{"compound": "SnSi3Ge4", "space_group": "P3m1", "method": "PET-OMat-S (machine-learned potential)", "energy of formation [eV per atom]": 0.08}
{"compound": "W2PtPd3", "space_group": "Pmm2", "method": "PET-OMAD-S (machine-learned potential)", "energy of formation [eV per atom]": -0.20}
{"compound": "RuAgZnSn", "space_group": "F-43m", "method": "r²SCAN", "energy of formation [eV per atom]": 0.13}
{"compound": "Ca2C4N4SeS3", "space_group": "#1", "method": "HSE06", "energy of formation [eV per atom]": -0.39}
{"compound": "LiFe2SiP", "space_group": "I4mm", "method": "RPA@r2SCAN", "energy of formation [eV per atom]": -0.33}
{"compound": "Ca6S5", "space_group": "#12", "method": "MACE-MPA-0+D3(BJ) (machine-learned potential)", "energy of formation [eV per atom]": -2.07}
{"compound": "Re3Ga", "space_group": "#225", "method": "r2SCAN-L", "energy of formation [eV per atom]": 0.21}
{"compound": "Ca2Pd3Ge", "space_group": "R-3m", "method": "r²SCAN", "energy of formation [eV per atom]": -0.81}
{"compound": "barium zinc oxysulfide (BaZnOS)", "space_group": "#186", "method": "PBEsol+D3(BJ)", "energy of formation [eV per atom]": -1.98}
{"compound": "Si5GeSn4", "space_group": "#160", "method": "HSE06", "energy of formation [eV per atom]": 0.12}
{"compound": "Sc4Sb2AsTe", "space_group": "Cmmm", "method": "r²SCAN", "energy of formation [eV per atom]": -1.33}
{"compound": "Al2GaN2As", "space_group": "P3m1", "method": "PET-OMat-S (machine-learned potential)", "energy of formation [eV per atom]": -0.63}